DFT results

[RPBE] HCN adsorbed on bare Cu(111), coverage 1.14 per nm², intact: shortest N_ads–Cu_surf bond distance = 2.01 Å